Simulation summary

formula & space group & case & functional & remark & result \\
\hline
titanium disilicide & Cmcm & vacancy-mediated gallium diffusion, replacing silicon, paired with a silicon vacancy, axes a < c < b, rich limits from the pure elements or spontaneous vacancy formation, competing compounds not considered & PBEsol on r2SCAN geometries & the same calculation in r2SCAN missed its lab check; diffusion in real samples may be far faster & activation energy for diffusion including vacancy formation in the titanium-rich limit 0.84 eV; activation energy for diffusion including vacancy formation in the silicon-rich limit 1.85 eV \\
Mo2C & Pbcn & Na migration by the vacancy mechanism, on Mo's site, paired with a vacancy of Mo, axes a < c < b, rich limits set by the pure elements or spontaneous vacancies, ignoring other compounds & r2SCAN meta-GGA & this method missed its lab check; diffusion in real samples may be far faster & activation energy for diffusion including vacancy formation in the molybdenum-rich limit 5.16 eV; activation energy for diffusion including vacancy formation in the carbon-rich limit 4.91 eV \\